Calculated properties

| Crystal | Symmetry | Theory | Result |
|---|---|---|---|
| RbKMg2BiSb | Amm2 | r2SCAN meta-GGA | calculated band-gap energy 1.34 eV |
| V7Cu intermetallic | I4/mmm | DFT (PBEsol) | density of states N(E) averaged over approximately EF ± 0.2 eV 1.187 states/eV per atom |